DFT results

At the rev-vdW-DF2 level, cyclo[CH$_2$CH$_2$CH$_2$CH$_2$CH$_2$CH$_2$CHCH]_ads → cyclo[CH$_2$CH$_2$CH$_2$CHCH$_2$CH$_2$CHCH]_ads + H_ads at the rhodium (211) surface (remark: this method missed its lab check) shows an activation barrier from the adsorbed reactant of 0.60 eV and an energy of the transition state relative to the gas-phase reactant of -1.48 eV.